[r²SCAN+rVV10] bare wurtzite ZnO(10-10), reaction Zn* + GaCl3(g) → [1 Ga in Zn's place, with 1 Cl adsorbed]* + ZnCl2(g) at a top Zn atom (originally bonded to 3 O), 1.34 nm² cell (remark: not checked against measurements): reaction energy for the conversion step = -1.34 eV
[optB88-vdW//r²SCAN+rVV10] bare Ru(0001), reaction TiBr4 → TiBr3* + Br*, 1.01 nm² cell (remark: not checked against measurements; other bonds change too): reaction energy with the products still adsorbed, referenced to the separated reactants = -3.86 eV
[r²SCAN + a Boltzmann size-effect model] niobium monosulfide [No. 187], (10-10) single crystal, transport along [-12-10], fully diffuse surface scattering (p = 0) (remark: not checked against measurements; its bulk resistivity comes from a calculation that missed its lab check): film resistivity ρ at t = 5 nm, T = 295 K = 31.8 uOhm cm, film resistivity ρ at t = 10 nm, T = 295 K = 27.3 uOhm cm, film resistivity ρ at t = 20 nm, T = 295 K = 25.1 uOhm cm
[scalar-relativistic ωB97M-V] isolated neutral Ni–Pb diatomic system, lowest-energy electronic solution found, vs. two non-interacting atoms (remark: not checked against measurements): interaction energy at a separation of 0.35 Å = 8088.9 eV, interaction energy at a separation of 0.4 Å = 5537.5 eV, interaction energy at a separation of 0.45 Å = 3918.8 eV, interaction energy at a separation of 0.5 Å = 2824.7 eV, interaction energy at a separation of 0.6 Å = 1495.7 eV, interaction energy at a separation of 0.7 Å = 833.0 eV
[DFT-r2SCAN] amorphous Ga-Zn oxide (Ga:Zn = 1:1), O atom (bonded to 2 Ga and 2 Zn at 1.84 to 2.18 Å), defect-free, quenched sample 2 (remark: such values missed their lab check; a learned potential made the glass): oxygen-17 quadrupolar coupling C_Q = 3.40 MHz, ηQ = 0.65
[r²SCAN-D4/SMD//B3LYP-D4] aqueous cleavage of the Si-O bond of Si(CH2NH2)(OH)2-OSiH3 (a cluster model of a low-k film or a silane's monolayer) by acid hydrolysis with H3O⁺, 3 additional explicit water molecules, 1 M etchant, associative mechanism (remark: this method missed its lab check; in ωB97M-V/SMD it lies below a neighboring minimum, so is no barrier from that side): free energy of activation from the separated reactants to the first transition state at 25 °C (Si–O bond formation with 2 hydrogen transfers) = -7.2 kJ/mol, free-energy change from the separated reactants to the second transition state (Si–O bond scission accompanied by hydrogen transfer) at 25 °C = 2.7 kJ/mol
[r²SCAN-D4//ωB97X-D3(BJ)] ion-pair production in the gas phase (e + CClBrI → CBrI⁺ + Cl⁻ + e) (remark: not checked against measurements): thermochemical threshold Eth(0 K) = 7.84 eV
[B2GP-PLYP-D3(BJ)//ωB97X-D3(BJ)] SiFBrI → SiFI + Br (gas phase) (remark: not checked against measurements): dissociation energy at 0 K = 2.18 eV
[r²SCAN+rVV10] wurtzite-structure GaN containing 12.5 at.% magnesium and 12.5 at.% silicon relative to total cations, zero external stress, random alloy modelled by one Ga36Mg6Si6N48 SQS (remark: this method missed its lab check): ε∞ (E ⊥ c) = 5.12, ion-clamped dielectric constant parallel to c = 5.30
[RPBE//rev-vdW-DF2] dissociation of adsorbed SiBr3Cl into SiBr2Cl* and Br* on Si-terminated TaSi2(10-12) (remark: not checked against measurements): reaction energy E_rxn, non-interacting separate adsorbates = -0.80 eV
[ωB97M-V//ωB97X-D3(BJ)] vapor-phase Mn(CO)5 splitting into neutral Mn(CO)4 and CO fragments (remark: not checked against measurements; the double hybrid and the other functionals disagree; a ground state's spin is unsure): dissociation energy at 0 K = 1.72 eV
[optB88-vdW//rev-vdW-DF2] SiH3SiH* → SiH3* + SiH* on Si-terminated RhSi(011) (MnP-type, b < a < c) (remark: not checked against measurements): reaction energy E_rxn, non-interacting separate adsorbates = -0.39 eV
[r²SCAN+rVV10] wurtzite AlN with In on 33.3% of the cation sites, (0001) film at +3% biaxial strain, one quasi-random Al32In16N48 cell, single domain (remark: this method missed its lab check): substrate-clamped piezoelectric constant d33,f in the out-of-plane direction = 7.10 pm/V
[HSE06-D3//r²SCAN+rVV10] SiF2 adsorbed on fluorinated α-Al2O3(0001), with 15.3 bridging F per nm², coverage 0.73 per nm², intact (remark: not checked against measurements): adsorption energy (negative if bound) = -0.30 eV
[r²SCAN+rVV10] SO2 adsorbed on α-cristobalite SiO2(101) with a mixed termination of 2.4 trimethylsiloxy and 2.4 OH nm⁻², non-dissociative adsorption, θ = 0.61 nm⁻² (remark: not checked against measurements; distant slab atoms move, so it may depend on the cell's size; one of several forms of this termination; at best metastable, as a reacted form is lower in r2SCAN+rVV10): adsorption energy (negative if bound) = -0.55 eV
[CCSD(T)//ωB97X-D3(BJ)] gas-phase EI fragmentation pathway Ir(CO)(PH3) + e⁻ → [Ir(CO)]⁺ + PH3 + 2e⁻ (remark: not checked against measurements): thermochemical threshold Eth(0 K) = 10.45 eV
[r²SCAN with HSE06 band edges] zinc-blende AlAs [F-43m], interstitial K, in the growth that favours it most, with chemical potentials relative to the elements of -0.69 eV for K (remark: a lower state may be missing; not checked against measurements): ΔEf(q = +1) with the Fermi energy at the VBM = 2.34 eV, defect formation energy E^f for a mid-gap Fermi level = 3.39 eV
[HSE06 on r²SCAN+rVV10 geometries] antipolar Pbca phase of Hf0.5Zr0.5O2 with 18.8% Ti substitution on the cation sublattice, zero external stress, random alloy modelled by one Hf13Zr13Ti6O64 SQS (remark: not checked against measurements): shift of the highest occupied level from its position in the polar Pca2_1 phase, using anion alignment = -0.08 eV, ΔE_CBM vs polar Pca21 phase (anion alignment) = -0.18 eV
[r²SCAN+rVV10] wurtzite-structure Al0.67Sc0.33N containing 8.33 at.% zinc and 8.33 at.% silicon relative to total cations, zero external stress, random alloy modelled by one Al24Sc16Si4Zn4N48 SQS: theoretical density = 3.625 g cm⁻³, effective frequency of polar phonons polarised perpendicular to c = 595 cm⁻¹, ω_eff,∥ of the polar phonons (∥ c) = 473 cm⁻¹
[PW6B95-D3(BJ)//ωB97X-D3(BJ)] complex of W(SiH3)Br4 with SiH3Br resulting from gas-phase silyl group transfer between WBr5 and Si2H6, spin-1/2 state (remark: not checked against measurements; strong spin-orbit coupling is left out): 298 K enthalpy referenced to the isolated reactants = -46.1 kJ/mol
[LDA + Kubo-Greenwood on PBEsol geometries] ditantalum nitride [No. 164], random substitution of tantalum by silicon, Ta-site fraction 18%, overall site fraction 12.1/100, no phonons, direction-averaged (remark: not checked against measurements; the lattice partly rebuilt itself on relaxing; a cell changed shape, which a film might not allow): residual resistivity ρ0 = 120 uOhm cm, residual resistivity per unit defect concentration = 9.9 μΩ cm per % of sites
[DFT-HSE06] polar orthorhombic (space group No. 29) Hf0.5Zr0.5O2 co-substituted with Al (6.25% of cation sites) and Ga (6.25% of cation sites) plus compensating O-site vacancies (3.12% of O sites), mechanically free, single Hf14Zr14Al2Ga2O62 SQS, monodomain, long axis as 1, polarization as 3, sign of P taken from the fluorite reference (remark: not checked against measurements; the polar phase is strongly distorted): C11 = 281 GPa, C22 = 370 GPa, C33 = 366 GPa, C23 = 125 GPa, C13 = 75 GPa, C12 = 111 GPa
[rev-vdW-DF2] CH3CHCH on the (321) surface of molybdenum (remark: some starts fell apart, so it may be short-lived): minimum bond length from adsorbed-species carbon to surface molybdenum = 2.15 Å, minimum bond length from adsorbed-species hydrogen to surface molybdenum = 2.02 Å, longest C–H bond in the adsorbed species = 1.16 Å, longest intra-adsorbate C-C bond length = 1.53 Å
[HSE06 (relaxed in HSE06)] substitutional F at the O site in a-InGaZnO with In:Ga:Zn = 10:1:1, Fermi level at the conduction-band minimum, relative to ½F2 and ½O2 (remark: a learned potential made the glass; not checked against measurements; the sites that gave a value needn't be typical; some sites trap no further electrons; some of its traps are shallow in r2SCAN, and may ionise in a larger cell): standard deviation of the defect formation energy across sites (q = -1) = 0.95 eV